Calculated properties

We ran DFT-r2SCAN on the (001) surface of Ag2ZnTiTe4 (space group I-42m) and found that its surface energy per unit area is 0.12 J/m².
When Aurivillius-phase Bi2O9SrTa2 (space group Cmc2_1, No. 36) is calculated with DFT-HSE06, the formation energy from the elements is -2.42 eV atom⁻¹.
We ran DFT-r2SCAN on ordered Ge0.5Si0.5As (space group Cm, No. 8) and found that its density is 2.28 g/cm^3, its formation energy ΔEcp relative to the most competing phases is 27 meV per atom and its E_coh is 3.63 eV atom⁻¹.
When LiCa2Y2AsS4 (space group C2/m) is calculated with TASK, the theoretical difference between the minimum direct gap and the fundamental gap with the TASK functional is 0.23 eV.